DFT results

K2Mn2CoO4 (space group C2/c); DFT (r2SCAN); largest spin moment on one atom 4.340 μB
Mg3Fe4Al2 (space group P-1); DFT (PBE); largest spin moment on one atom 2.140 μB
Cs2AgCr3F12 (space group R-3m); PBE+U; largest spin moment on one atom 2.900 μB
CsNiBO3 (space group P212121); PBE+U; largest spin moment on one atom 1.780 μB